DFT results

Calculations on TiN (Fm-3m) (in tension along [110], other stresses relaxed) with DFT-PBEsol (remark: past the first instability in r2SCAN) yield a σ_true (tension, ε = 15%) of 46.7 GPa, a σ_true (tension, ε = 17.5%) of 50.2 GPa, a σ_true (tension, ε = 20%) of 52.9 GPa, a σ_true (tension, ε = 22.5%) of 54.7 GPa, a σ_true (tension, ε = 25%) of 56.2 GPa and a σ_true (tension, ε = 27.5%) of 57.4 GPa.

Calculations on an ordered alloy with Sc on 1 of 4 Al sites in AlN (P63mc) (wurtzite structure, neutral Al3ScN4 cell of symmetry P3m1, Sc fills whole (0001) planes, in tension along [0001], other stresses relaxed) with DFT-PBEsol yield a σ_true (tension, ε = 1%) of 2.29 GPa, a σ_true (tension, ε = 2.5%) of 6.04 GPa, a σ_true (tension, ε = 5%) of 12.7 GPa, a σ_true (tension, ε = 7.5%) of 19.4 GPa, a σ_true (tension, ε = 10%) of 25.6 GPa and a σ_true (tension, ε = 12.5%) of 30.6 GPa.

With RPBE, we obtain for an ordered alloy with Mg on 1 of 8 Ga sites in GaAs (F-43m) (neutral Ga7MgAs8 cell of symmetry F-43m, in tension along [111], other stresses relaxed) a σ_true (tension, ε = 1%) of 0.80 GPa, a σ_true (tension, ε = 2.5%) of 1.99 GPa, a σ_true (tension, ε = 5%) of 3.93 GPa, a σ_true (tension, ε = 7.5%) of 5.74 GPa, a σ_true (tension, ε = 10%) of 7.24 GPa and a σ_true (tension, ε = 12.5%) of 8.25 GPa.

With DFT (r2SCAN), we obtain for TaN (P-6m2, hexagonal) (WC-type structure, under a constant hydrostatic pressure of 4 GPa, in tension along [2-1-10], other stresses relaxed, stress and strain counted from the hydrostatic state) a σ_true (tension, ε = 15%) of 59.9 GPa, a σ_true (tension, ε = 17.5%) of 64.5 GPa, a σ_true (tension, ε = 20%) of 67.6 GPa, a σ_true (tension, ε = 22.5%) of 69.0 GPa, a σ_true (tension, ε = 25%) of 69.1 GPa and a σ_true (tension, ε = 27.5%) of 67.1 GPa.

Calculations on an ordered alloy formed by replacing 1 out of every 16 Si atoms with As in Si (Fd-3m, cubic) (neutral Si15As cell of symmetry F-43m, in tension along [111], other stresses relaxed) with RPBE yield a σ_true (tension, ε = 15%) of 14.6 GPa, a σ_true (tension, ε = 17.5%) of 14.9 GPa, a σ_true (tension, ε = 20%) of 14.8 GPa and a σ_true (tension, ε = 22.5%) of 12.5 GPa.

Calculations on InP (F-43m, cubic) (under a constant hydrostatic pressure of 8 GPa, in tension along [111], other stresses relaxed, stress and strain counted from the hydrostatic state) with DFT (r2SCAN) yield a σ_true (tension, ε = 1%) of 1.22 GPa, a σ_true (tension, ε = 2.5%) of 3.09 GPa, a σ_true (tension, ε = 5%) of 6.28 GPa, a σ_true (tension, ε = 7.5%) of 9.53 GPa, a σ_true (tension, ε = 10%) of 12.7 GPa and a σ_true (tension, ε = 12.5%) of 15.6 GPa.

With DFT (r2SCAN), we obtain for CoSi2 (Fm-3m) (fluorite-type structure, under a constant hydrostatic pressure of 4 GPa, in tension along [100], other stresses relaxed, stress and strain counted from the hydrostatic state) (remark: run without spin, though a magnetic state lies lower at the highest stress; past the first instability in r2SCAN) a σ_true (tension, ε = 30%) of 32.7 GPa, a σ_true (tension, ε = 32.5%) of 35.3 GPa, a σ_true (tension, ε = 35%) of 37.5 GPa, a σ_true (tension, ε = 37.5%) of 39.6 GPa, a σ_true (tension, ε = 40%) of 41.3 GPa and a σ_true (tension, ε = 42.5%) of 42.7 GPa.